DFT results

Calculations on monoclinic SnGeBi<sub>4</sub>Te<sub>8</sub> (Cm) (+3% [010] uniaxial strain, lateral dimensions fixed) with r2SCAN+D3(BJ) yield a strain energy of 6.278 meV atom⁻¹ and a longitudinal stress in uniaxial tension (+) or compression (−) of 1.989 GPa.
Calculations on rhombohedral AgCo (R-3m) ((0001)-plane biaxial strain: +1.6%) with EAM (force field) yield a strain energy of 5.830 meV atom⁻¹ and an average in-plane stress (tensile positive) of 3.956 GPa.